Computed values

rVV10 predicts that a neutral Mo interstitial in TiMoS2Se2 (P3m1) (24-atom cell, from the pure elements) has a defect formation enthalpy ΔHf of -0.72 eV.

HSE06@PBE gives CdZnSnO4 (#74) a theoretical widest band gap in the vicinity of the Fermi level of 2.090 eV and a theoretical HOMO-LUMO energy gap ΔEHL of 2.090 eV.

PET-MAD-S 1.6 (machine-learned potential) predicts that the ordered Ga0.5Al0.5 (100) surface (#65) (14.2 Å film) has a γ_surf of 0.71 J/m2.

r²SCAN gives the CsNiCl3 (11-20) surface (#194) (14.2 Å film) a maximum spin magnetic moment on a single atom of 1.582 μB.

GGA-PBE predicts that the Hf2S (10-10) surface (#194) (8.8 Å film) has a γ_surf of 2.04 J/m2.

LDA predicts that the (11-20) surface of MgZn2Te3 (P3m1) (8.7 Å film) has an E_vac − E_VBM of 5.61 eV.

rSCAN predicts that Br substituting for S in Cs2CrS2 (Ibam) (25% Br) has a net spin magnetic moment per cell of 9 μB and a maximum spin magnetic moment on a single atom of 3.971 μB.

r²SCAN predicts that the scrutinyite-type SnO2 (100) surface (9.6 Å film) has an E_vac − E_VBM of 8.28 eV. In experiments on SnO2 (P42/mnm), the ionisation energy is 8.6 eV.

MACE-MPA-0 (machine-learned potential) gives SnCO4 (#82) an average volume per atom of 13.4 Å3/atom.

PBE+D3(BJ) predicts that a two-dimensional (2D) nanosheet of NiSe (#129) (2 layers) has a cleavage energy of 0.87 J/m2.

GGA-PBE predicts that Li at the Ni position (Li_Ni) (site 5 of 6) in Mn2FeCo3Ni6 (#25) (16.7% Li) has an a of 3.601 Å, a length of lattice vector b of 3.518 Å, a unit cell dimension c of 10.73 Å, an average distance from the impurity site to the 12 nearest atoms of 2.535 Å and a relative change in mean atomic volume of 0.873 %.

GGA-PBEsol gives a neutral Hf vacancy (site 1 of 2) in Al4Hf3C6 (R-3m) (52-atom cell, from the pure elements) a defect formation enthalpy ΔHf of 8.99 eV.